Calculated properties

- Al2BaPtZn [I4mm, tetragonal]: HSE computed band-gap energy 0.0 eV
- Y2AsN [P4/mmm], at 5 GPa: HSE12 computed band-gap energy 0.0 eV
- ordered Fe3Al0.5Ga0.5Si2 [I4/mmm, tetragonal], +3% strain along the [001] axis, no transverse cell relaxation: HSEsol computed band-gap energy 0.0 eV
- AgInS5Zn3 [P1, triclinic], at a pressure of 3 GPa: DSH computed band-gap energy 3.1 eV
- BeHg3Se2Te2 [Pmm2, orthorhombic]: LDA computed band-gap energy 0.0 eV
- CoPt3 [C2/m, monoclinic], biaxially strained by +3.6% in the (001) plane: HSE12s computed band-gap energy 0.0 eV
- CaScZn4 [Pmmm, orthorhombic], biaxially strained by +1% in the (001) plane: r²SCAN computed band-gap energy 0.0 eV
- Al2Se5 [C2/m], -3% uniaxial strain along [010], other dimensions held: r2SCAN+D3(BJ) computed band-gap energy 1.8 eV
- ordered Mg0.5Cd0.5O [R3m, rhombohedral], at a pressure of 4 GPa: AM05 computed band-gap energy 0.8 eV
- MnAlSn [Pnma], +0.8% biaxial strain in the (001) plane: r²SCAN computed band-gap energy 0.7 eV
- Li2InGaTe4 [I-4]: r²SCAN computed band-gap energy 2.0 eV
- Ca2SeSrTe2 [C2/m, monoclinic]: optB88-vdW computed band-gap energy 1.6 eV
- C4SiTiW2 [P3m1, trigonal], biaxially strained by +1% in the (0001) plane: r2SCAN+rVV10 computed band-gap energy 0.0 eV
- SnH4 [C2/c], at 1 GPa: DD-RSH-CAM computed band-gap energy 7.2 eV
- Ba2PbSiZn2 [P-6m2, hexagonal], sheared by +1.5% between the [1-100] and [11-20] axes: r2SCAN+rVV10 computed band-gap energy 0.0 eV
- ordered GaP0.125As0.625Sb0.25 [R3m, rhombohedral]: HSE computed band-gap energy 0.4 eV
- Au2ZnSnSTe3 [Cm]: AM05 computed band-gap energy 0.0 eV
- Li3Tl2Br5 [C2/m], +0.5% biaxial strain in the (001) plane: HSE computed band-gap energy 4.0 eV
- IrRh [P4/mmm, tetragonal]: vdW-DF computed band-gap energy 0.0 eV
- CTa2Zn [R-3m, rhombohedral]: HSE computed band-gap energy 0.0 eV
- GeS2 [Ibam, orthorhombic]: r²SCAN (remark: doubtful: it relaxed to a cell whose proportions differ from the given one's by over 8%) computed band-gap energy 2.4 eV [observed: GeS2 (amorphous): optical gap 3.07 eV]
- LaSe4Y [C2/m, monoclinic]: MS1 computed band-gap energy 2.0 eV
- CN2NbTa2 [Imm2, orthorhombic]: rev-vdW-DF2 computed band-gap energy 0.0 eV
- orthorhombic GaLaO3: rev-vdW-DF2 computed band-gap energy 3.6 eV [observed: band gap 4.4 eV (orthorhombic perovskite)]